Computed values

β-phase ZrF₄(100), reaction Zr* + pyridine(g) → Zr(py)* (py = pyridine) at a top Zr atom (originally bonded to 6 F), cell area 1.54 nm² | rev-vdW-DF2//r2SCAN+rVV10 (remark: not checked against measurements) | ΔE_uptake of the ligand -1.54 eV
initially bare TiN(100), after replacing 1.4 N per nm² by 3 Cl each, reaction N(surface) + 3/2 Cl2(g) → 3 Cl(surface) + 1/2 N2(g), cell area 0.71 nm² | rev-vdW-DF2//r2SCAN+rVV10 (remark: not checked against measurements) | integral reaction energy at this coverage, averaged from zero coverage -4.99 eV
reaction Ru(C2H5)Cp(CO)2* + O* → Ru(C2H5)(CO)2* + cyclo[CH(O)CHCHCHCH]* on Ru(10-15) | harmonic transition-state theory on rev-vdW-DF2 (remark: this method missed its lab check on barriers; the saddle is only one stage's, and another may be higher; DFT didn't follow the whole path; the saddle is mainly another motion than the bond's breaking) | log10(k_f/s⁻¹) at 200 °C, per site at unit coverages -6.7 | log10(k_f/s⁻¹) at 300 °C, per site at unit coverages -3.3 | log10(k_f/s⁻¹) at 400 °C, per site at unit coverages -0.9 | log10 of the backward rate constant in site⁻¹ s⁻¹ at 300 °C and unit coverages -8.2
a-In-Ga-O (cation ratio In:Ga = 2:1), In atom (bonded to 6 O at 2.10 to 2.43 Å) (the higher in coupling of 2 such), defect-free, melt-quenched sample 1 | HSE06 on r2SCAN geometries (remark: such values missed their lab check, which had only other elements; a learned potential made the glass) | quadrupole coupling constant C_Q of ¹¹⁵In -179 MHz
Si(100)-2×1:H, with a single H on every dimer atom, reaction Si-H* + GeCl4 → Si-Cl* + GeHCl3, supercell area 1.18 nm², p_gas = 10 Pa | transition-state theory on rev-vdW-DF2//r2SCAN+rVV10 (remark: this method missed its lab check on sticking probabilities) | log10 of net reaction events per site per second at 150 °C, disregarding competing reactions -10.7 | log10 of net reaction events per site per second at 250 °C, disregarding competing reactions -8.6 | log10 of net reaction events per site per second at 350 °C, disregarding competing reactions -7.1 | log10 of net reaction events per site per second at 450 °C, disregarding competing reactions -6.0
non-crystalline In–Ga–Zn oxide with [In]:[Ga]:[Zn] = 1:1:2, O atom (neighbours Zn at 1.93 Å (which has 4 O), Zn at 2.01 Å (4 O), Zn at 2.03 Å (4 O), In at 2.11 Å (5 O)), quenched, defect-free, sample ID 2, 1 eV broadening applied, energy calibrant: measured ZnO peak | r2SCAN with half a core hole (remark: not checked against measurements; a learned potential made the glass) | σ_peak (O K-edge absorption, 1st of 3 peaks) 1.16 Mb | σ_abs at O K-edge peak 2 of 3 1.01 Mb | O K-edge NEXAFS cross section at the 3rd of 3 maxima 0.52 Mb
tetragonal Al₃Ti (space group #139), Bᵢ, another low-lying configuration, boron surrounded by 4 aluminum and 2 titanium atoms, 1.91 Å from the nearest titanium position in the pristine host | r²SCAN | net Bader charge of boron -3.10 e | V_Bader(B) 18.8 Å^3
the gas-phase dissociative ionization e⁻ + GaMe2(dmae) → GaMe2 + dmae⁺ (rearranged) + 2 e⁻, dmae: 2-dimethylaminoethoxo | B2GP-PLYP-D3(BJ)//ωB97X-D3(BJ) (remark: not checked against measurements) | thermodynamic threshold energy at 0 K 9.64 eV
gas-phase dissociation TeH(NEtMe) → TeH + NEtMe | ωB97M-V//ωB97X-D3(BJ) (remark: not checked against measurements) | bond dissociation energy at 0 K 1.59 eV
gamma-AlTi, grain-boundary-free, perfectly rough surfaces (p = 0), orientationally averaged | PBEsol + a Boltzmann size-effect model (remark: not checked against measurements; its bulk resistivity comes from a calculation that missed its lab check) | 295 K resistivity of a 5 nm-thick film 29.2 micro-ohm cm | 295 K resistivity of a 10 nm-thick film 24.4 micro-ohm cm | 295 K resistivity of a 20 nm-thick film 22.0 micro-ohm cm | 295 K resistivity of a 50 nm-thick film 20.6 micro-ohm cm
solid Cu(C9H15N2)2 (C9H15N2 has SMILES CCN=C(C)C=C1CCC[N-]1), crystalline molecular solid, C2/c symmetry, primitive-cell Z = 2 | PBE0-D4//rev-vdW-DF2 (remark: the same calculation in rev-vdW-DF2 missed its lab check on differences between like compounds) | ΔE_sub (static, no vibrations) 121.9 kJ mol⁻¹ | enthalpy of sublimation at 298 K 118.2 kJ mol⁻¹ | ΔE_disp (D4 part of the static sublimation energy) 135.1 kJ mol⁻¹
slab model of the orthorhombic Pca21 Hf₀.₅Zr₀.₅O₂ (011) surface (free-standing, 6 cation layers), polar c axis, layer-by-layer Hf/Zr ordering, coverage of 3 H₂O on each face with 1 H⁺ relocated from the positive to the negative face, both per 37 Å² | HSE06 on r2SCAN+rVV10 geometries (remark: this method missed its lab check; some molecules are loosely bound and turn easily; sensitive to the arrangement of H; the k-mesh can miss a band edge) | ionization energy from the bulk VBM at the positive polar surface 7.23 eV | bulk-referenced ionization potential of the negatively polarized surface 7.45 eV